{"formula": "Si: the Si(001) surface with 3 O and 1 H added, structure f9bfea", "xc": "PBEsol", "energy from the start [eV]": -7.52}